At the rev-vdW-DF2 level, C2* on Si-terminated CoSi₂(111) precovered with 16.1 Si*/nm² (in-plane cell area 1.12 nm²) shows a shortest C–Si bond length between adsorbate and surface of 1.86 Å and an intramolecular C–C bond length of the adsorbed species of 1.25 Å.

According to rev-vdW-DF2, CH on a C54 TiSi₂(131) surface terminated by both Si and Ti atoms (indexed with a < b < c) has a shortest C–Si bond length between adsorbate and surface of 1.85 Å, a shortest C–Ti bond length between adsorbate and surface of 2.32 Å and a d(C–H) in the adsorbate of 1.10 Å.

At the rev-vdW-DF2 level, CHCN adsorbed on Si-terminated NiSi2(111) shows a shortest C–Si bond length between adsorbate and surface of 1.88 Å, a shortest N–Si bond length between adsorbate and surface of 1.83 Å, a d(C–H) in the adsorbate of 1.09 Å, an intramolecular C–C bond length of the adsorbed species of 1.33 Å and a d(C–N) in the adsorbate of 1.22 Å.

According to rev-vdW-DF2, ring-C6 adsorbed on Si-terminated PtSi(011) (axes b < a < c) (ring-C6: a ring of bare carbon atoms) has a shortest C–Si bond length between adsorbate and surface of 1.93 Å, a shortest C–Pt bond length between adsorbate and surface of 2.20 Å and a longest C–C bond in the adsorbed species of 1.49 Å.

At the rev-vdW-DF2 level, CH₃CH surface species on an MoSi₂(112) slab (tetragonal, Si-terminated) shows a shortest C–Si bond length between adsorbate and surface of 1.91 Å, a d(C–H) in the adsorbate of 1.10 Å and an intramolecular C–C bond length of the adsorbed species of 1.52 Å.

At the rev-vdW-DF2 level, CH3CC adsorbed on Co/Si-terminated CoSi(100) shows a shortest C–Si bond length between adsorbate and surface of 1.83 Å, a shortest C–Co bond length between adsorbate and surface of 1.97 Å, a longest C–C bond in the adsorbed species of 1.47 Å and a d(C–H) in the adsorbate of 1.10 Å.

According to rev-vdW-DF2, chain-C6 adsorbed on Si-terminated IrSi(011) (axes b < a < c) (chain-C6: a chain of bare carbon atoms) has a shortest C–Si bond length between adsorbate and surface of 1.81 Å, a shortest C–Ir bond length between adsorbate and surface of 2.03 Å and a longest C–C bond in the adsorbed species of 1.38 Å.

According to rev-vdW-DF2, cyclo[C(CH3)CH2CH2CH2CH2] adsorbed on Si-terminated ZrSi2(021) (axes c < a < b) has a shortest C–Si bond length between adsorbate and surface of 1.95 Å and a longest C–C bond in the adsorbed species of 1.55 Å.